Calculated properties

compound; symmetry; method; remark; formation energy [eV/atom]
Cd3Sc3Sb3SeS2; Cm, #8; PET-OMat-S (machine-learned potential); -; -0.59
ScRuZn2; I4/mmm, #139; r2SCAN meta-GGA; -; -0.44
YGaGe2; P4/mmm, #123; MS-B86bl; -; -0.51
ZrSnTi2Te8; C2/m, #12; r2SCAN+D3(BJ)-ATM+SOC; doubtful: it includes the strain energy of another functional's geometry; -0.68